Calculated properties

When WMoS₂Se₂ [P3̄m1] is calculated with GFN1-xTB (tight binding) (remark: doubtful: it relaxed to a cell whose proportions differ from the given one's by over 8%), the atomic volume is 18.3 Å³/atom.